According to PBEsol, the point defect La_Hf (6-fold site) in monoclinic Ca₄Hf₄O₁₁ in #6 (substituted fraction x = 1/8) has a net magnetic moment of the simulation cell (spin only) of 1 μB and a maximum local spin moment of 0.035 μB.
At the HSE06 level, the point defect Si_Sb (site 3 of 3) in trigonal ScGeSb₃Te₇ in #156 (substituted fraction x = 1/9) (remark: doubtful) shows a net magnetic moment of the simulation cell (spin only) of 0.500 μB and a maximum local spin moment of 0.074 μB.